Calculated properties

1. layered hexagonal (held flat) Al0.75Sc0.25N with Ga on 8.33% of the cation sites, clamped to the wurtzite phase's (0001) plane at +3% biaxial strain, one quasi-random Al32Sc12Ga4N48 cell: HSE06 on r²SCAN+rVV10 geometries (remark: not checked against measurements) valence band maximum relative to that of the wurtzite film, aligned at the anions 0.92 eV, conduction band minimum relative to that of the wurtzite film, aligned at the anions -0.27 eV
2. layered hexagonal phase of GaN with a scandium cation fraction of 50%, constrained to stay flat, clamped to the wurtzite phase's (0001) plane at 0% biaxial strain, one quasi-random Ga24Sc24N48 cell: HSE06 on r²SCAN+rVV10 geometries (remark: not checked against measurements) valence band maximum relative to that of the wurtzite film, aligned at the anions 0.88 eV, conduction band minimum relative to that of the wurtzite film, aligned at the anions -0.44 eV
3. layered hexagonal phase of GaN with an yttrium cation fraction of 33.3%, constrained to stay flat, clamped to the wurtzite phase's (0001) plane at 0% biaxial strain, one quasi-random Ga32Y16N48 cell: HSE06 on r²SCAN+rVV10 geometries (remark: not checked against measurements) valence band maximum relative to that of the wurtzite film, aligned at the anions 0.48 eV, conduction band minimum relative to that of the wurtzite film, aligned at the anions 0.08 eV
4. layered hexagonal phase of GaN with a scandium cation fraction of 25%, constrained to stay flat, clamped to the wurtzite phase's (0001) plane at +3% biaxial strain, one quasi-random Ga36Sc12N48 cell: HSE06 on r²SCAN+rVV10 geometries (remark: not checked against measurements) valence band maximum relative to that of the wurtzite film, aligned at the anions 0.56 eV, conduction band minimum relative to that of the wurtzite film, aligned at the anions 0.30 eV
5. layered hexagonal phase of Al0.75Sc0.25N with a lanthanum cation fraction of 8.33%, constrained to stay flat, clamped to the wurtzite phase's (0001) plane at +3% biaxial strain, one quasi-random Al32Sc12La4N48 cell: HSE06 on r²SCAN+rVV10 geometries (remark: not checked against measurements) valence band maximum relative to that of the wurtzite film, aligned at the anions 0.72 eV, conduction band minimum relative to that of the wurtzite film, aligned at the anions -0.33 eV
6. layered hexagonal phase of Al0.75Sc0.25N with an yttrium cation fraction of 16.7%, constrained to stay flat, clamped to the wurtzite phase's (0001) plane at 0% biaxial strain, one quasi-random Al28Sc12Y8N48 cell: HSE06 on r²SCAN+rVV10 geometries (remark: not checked against measurements) valence band maximum relative to that of the wurtzite film, aligned at the anions 1.14 eV, conduction band minimum relative to that of the wurtzite film, aligned at the anions -0.66 eV
7. layered hexagonal phase of AlN with an yttrium cation fraction of 16.7%, constrained to stay flat, clamped to the wurtzite phase's (0001) plane at +2% biaxial strain, one quasi-random Al40Y8N48 cell: HSE06 on r²SCAN+rVV10 geometries (remark: not checked against measurements) valence band maximum relative to that of the wurtzite film, aligned at the anions 1.19 eV, conduction band minimum relative to that of the wurtzite film, aligned at the anions -0.10 eV
8. Mg/Ti co-substituted AlN in the layered hexagonal phase, kept flat, with cation-site fractions of 8.33% and 8.33%, respectively, clamped to the wurtzite phase's (0001) plane at 0% biaxial strain, one quasi-random Al40Mg4Ti4N48 cell: HSE06 on r²SCAN+rVV10 geometries (remark: not checked against measurements) valence band maximum relative to that of the wurtzite film, aligned at the anions 1.17 eV, conduction band minimum relative to that of the wurtzite film, aligned at the anions 0.17 eV